amorphous InGaZnO4 of low density (5.24 g/cm³), O atom (bonded to 2 In and 2 Zn; 3.90 Å from the defect) at interstitial H (charge +1; as a hydroxyl; nearest metals Zn at 2.5 Å, Zn at 2.5 Å, In at 2.8 Å, In at 2.8 Å and Ga at 2.9 Å) by HSE06 on r²SCAN geometries (remark: such values missed their lab check; a learned potential made the glass; includes a lasting rearrangement of the glass; the sign means little, as η is near 1) -> quadrupole coupling C_Q of ¹⁷O 2.07 MHz
amorphous In-Ga-Zn oxide (In:Ga:Zn = 4:1:1), O atom (bonded to 1 In, 2 Ga and 1 Zn; 3.80 Å from the defect) at interstitial H (charge -1; as a hydroxyl; nearest metals Zn at 2.3 Å, Ga at 2.5 Å, In at 2.5 Å, Zn at 2.7 Å and Ga at 2.8 Å) by LAK on r²SCAN geometries (remark: such values missed their lab check; a learned potential made the glass; it may ionize in a larger cell; metals trap two of the electrons, and in HSE06 such forms are almost never as stable as charge +1) -> quadrupole coupling C_Q of ¹⁷O -2.24 MHz
amorphous In-Ga-Zn-O (In:Ga:Zn = 2:2:1), O atom (of a hydroxyl; neighbours Zn at 2.02 Å (which has 4 O), Ga at 2.03 Å (5 O), In at 2.30 Å (6 O); H at 0.971 Å; 0.97 Å from the defect) at interstitial H (charge +1; as a hydroxyl; nearest metals Ga at 2.4 Å, In at 2.5 Å, Ga at 2.5 Å, Zn at 2.6 Å and Ga at 2.9 Å) by HSE06 on r²SCAN geometries (remark: such values missed their lab check; a learned potential made the glass) -> quadrupole coupling C_Q of ¹⁷O -5.68 MHz, field-gradient asymmetry η 0.49
amorphous In-Ga-Zn-O (In:Ga:Zn = 1:4:1), O atom (bonded to 3 Ga; 2.61 Å from the defect) at interstitial H (charge -1; as H on metal; nearest metals Ga at 1.6 Å, Ga at 2.5 Å, In at 2.7 Å, Ga at 2.9 Å and Ga at 3.4 Å) by LAK on r²SCAN geometries (remark: such values missed their lab check; a learned potential made the glass; usually not the lowest form at this charge) -> quadrupole coupling C_Q of ¹⁷O -3.69 MHz